Simulation summary

Within r2SCAN meta-GGA, Mg₈Y₃ (R3̄m) is found to have a number of electrons in occupied 4d states per Y atom of 2.9 and a band center ε_4d − E_F of occupied Y states of -1.27 eV.
Ge₆Y₅ (Cmmm) was studied in r2SCAN meta-GGA, where its λ at the reflectance dip equals 500 nm and its reflectivity at the bottom of the spectral dip equals 44 %.